Calculated properties

Al₃CoSc₃Si₂ in No. 189 / DFT (r2SCAN) / density ρ: 3.72 g/cm³ / energy relative to the most stable decomposition products: -48 meV atom⁻¹ / atomization energy per atom: 4.84 eV/atom / N(E_F): 0.30 per eV per atom
V₃Mg₂N₅ in No. 2 / DFT (r2SCAN) / density ρ: 4.91 g/cm³ / energy relative to the most stable decomposition products: 87 meV atom⁻¹ / atomization energy per atom: 5.29 eV/atom